Zr5Hf3Ba8O24 (space group R-3m) | r2SCAN | formation energy: -3.63 eV per atom
PbTi3O7 (space group P21/m) | r2SCANh, of the electrons alone, at long wavelengths | birefringence: 0.079 | refractive index: 2.357
SrW6Br6Cl8 (space group R-3) | r2SCAN | formation energy: -1.04 eV per atom
ZnTi4ScB4N (space group Pmmm) | r2SCAN | volume: 11.0 Å³ per atom
Bi2NiTiO6 (space group R3) | r2SCAN+U | bulk modulus: 112 GPa
Ti2Al2Y2SrBaO12 (space group Cm) | r2SCAN | shear modulus: 111 GPa | Young's modulus: 277 GPa
Sn2As2S5 (space group P-3m1) | r2SCAN | net magnetic moment: 0.00 μB per atom
Al2CTe (space group I-42d), wavelength: 405, thickness: 400, diameter: 20, bias: 0.8, gap: HSE06, bands: semilocal | a photodiode's simulation (drift-diffusion, with HSE06's gap and AMSET on r2SCAN's bands) | photodiode bandwidth: 24.54 GHz | quantum efficiency at 405 nm: 51 % | bandwidth-efficiency product: 12.59 GHz | saturation current density: 4316.4 A/cm²
Au3Cs2Br (space group P-3m1) | r2SCAN, for the best-conducting or the mean polarisation | photon energy at which transitions between bands give an ε2 of 1 for the best-conducting or the mean polarisation: 1.68 eV | energy of the lowest plasmon for the best-conducting or the mean polarisation: 3.15 eV
Ti3P-type Ta3Ge | r2SCAN | bulk modulus: 213 GPa
Ta3CuO8 (space group Pmma) | r2SCANh (remark: without LO-TO splitting) | highest zone-center phonon frequency: 943 cm⁻¹
Sc2PdB3C3Bi (space group P3) | r2SCAN | net magnetic moment: 0.00 μB per atom